CdIn₄As₄Se [#160]
functional: HSE
average volume per atom: 28.6 Å³ per atom

Co₂Sn₃ [#194]
functional: SevenNet-l3i5 (machine-learned potential)
average volume per atom: 19.0 Å³ per atom